1. orthorhombic BaLaAgS3 (#63): DFT (PBEsol) directional harmonic mean hole mass ⟨1/mh*⟩⁻¹ 0.574 mₑ, isotropic shear modulus μ (Hill approximation) 14.34 GPa, aggregate Young's modulus Y (VRH) 39.25 GPa, VRH Poisson's ratio 0.369, polycrystalline P-wave velocity 3.612 km s⁻¹
2. monoclinic RbNaAg4Au2S4 (#12): HSE12 directional harmonic mean hole mass ⟨1/mh*⟩⁻¹ 0.599 mₑ, isotropic shear modulus μ (Hill approximation) 3.26 GPa, aggregate Young's modulus Y (VRH) 8.75 GPa, max. Γ phonon freq. (computed cell) 356.3 1/cm, VRH Poisson's ratio 0.343, polycrystalline P-wave velocity 1.645 km s⁻¹
3. tetragonal aluminum niobate (#109): SOGGA directional harmonic mean hole mass ⟨1/mh*⟩⁻¹ 1.753 mₑ, relative energy E_rel (reference: C2/m structure) 58.20 meV per atom
4. Pb5SSe2Te2 (R3m): r2SCAN meta-GGA (remark: doubtful) directional harmonic mean hole mass ⟨1/mh*⟩⁻¹ 0.141 mₑ